r2SCAN+rVV10 predicts that the reaction Hf(NO3)4 → HfN4O12* (with its ring open) at a full inhibitor layer of acetic acid (bound by AcOH → C2H3O2* + ½ H2; 6.7 per nm²), less one molecule per cell, on clean Cu(111) (1.48 nm² cell) (remark: the inhibitors move aside, over an unknown barrier) has a d(N–O) of the reacting pair at the TS of 1.71 Å, a d(N–Cu) of the reacting pair at the TS of 2.03 Å and a d(O–Cu) of the reacting pair at the TS of 2.02 Å.